DFT results

| compound | symmetry | case | functional | remark | result |
|---|---|---|---|---|---|
| AlB2-type VB2 | P6/mmm | - | rSCAN | - | density of states N(E) averaged over approximately E<sub>F</sub> ± 0.4 eV 0.375 states/eV per atom |
| orthorhombic Ir<sub>5</sub>RhAl<sub>6</sub> | Cmmm, no. 65 | - | r2SCAN | - | density of states N(E) averaged over approximately E<sub>F</sub> ± 0.4 eV 0.287 states/eV per atom |
| monoclinic zirconium molybdate | C2/c, no. 15 | - | r2SCAN | - | median energy of optical transitions 6.924 eV |
| tetragonal silicon disulfide | I-42d, no. 122 | manganese replacing silicon, sublattice concentration 1/8 | HSE06 | - | computed occupied-unoccupied gap 0.000 eV; cell spin magnetic moment 3 μB; largest single-site spin moment (m<sub>max</sub>) 3.581 μB |
| orthorhombic TaPt<sub>2</sub> | Immm, no. 71 | (010) slab, 9.8 Å thin film | r2SCAN | - | mean nearest-neighbor separation 2.738 angstrom; z<sub>max</sub> − z<sub>min</sub> of the slab's atomic positions 7.848 angstrom; minimum interatomic distance 2.708 angstrom |
| tetragonal Mo<sub>5</sub>Sb<sub>4</sub> | I4/m, no. 87 | silicon replacing antimony, sublattice concentration 1/12 | r2SCAN | - | lattice parameter along the a axis 10.11 angstrom; unit-cell parameter c 3.417 angstrom; average distance from the dopant site to its 6 nearest neighbors 2.605 angstrom; volumetric strain based on volume per atom -2.001 % |
| monoclinic ZrMoO<sub>5</sub> | C2/c, no. 15 | - | PBEsol | doubtful: it relaxed to a cell whose proportions differ from the given one's by over 8% | bulk modulus 36 GPa |
| tetragonal Hf<sub>2</sub>ZnIn | P4/mmm, no. 123 | (110) slab, 6.4 Å thin film | PBEsol | - | workfunction 3.88 eV |
| ZrAgPdSn | F-43m | - | rVV10 | doubtful: it includes the strain energy of another functional's geometry | enthalpy of mixing ΔH<sub>mix</sub> from the Fm-3m end members ZrPd<sub>2</sub>Sn and ZrAg<sub>2</sub>Sn -21.08 meV/atom |
| Y2IrNi | P21/m | (100) surface, 15.6 Å film | HSE06 | - | computed E<sub>g</sub> 0.00 eV |
| Mo4As3P | Pm | Sb substituting for As (site 1 of 3), 1 in 12 | PBEsol | - | density of states N(E) averaged over approximately E<sub>F</sub> ± 0.4 eV 0.641 states/eV per atom |
| tetragonal Ti<sub>4</sub>MnAu<sub>3</sub> | P4/mmm, no. 123 | - | HSE06 | - | formation energy -0.24 eV per atom |
| HfZr3N2 | P-3m1 | neutral Zr-on-Hf antisite, 36-atom cell | r2SCAN | - | density of states N(E) averaged over approximately E<sub>F</sub> ± 0.4 eV 0.679 states/eV per atom |
| monoclinic LaYRh<sub>2</sub>Ge<sub>4</sub> | C2/m, no. 12 | neutral native germanium interstitial, supercell of 32 atoms | PBEsol | - | density of states N(E) averaged over approximately E<sub>F</sub> ± 0.4 eV 0.357 states/eV per atom |
| SrCaPt6Ga4 | P6/mmm | - | LDA+SOC | doubtful | density of states N(E) averaged over approximately E<sub>F</sub> ± 0.4 eV 0.265 states/eV per atom |
| hexagonal YHBrI | P6<sub>3</sub>mc, no. 186 | - | r2SCAN+D3(BJ) | - | effective mass of electrons 0.92 m_0 |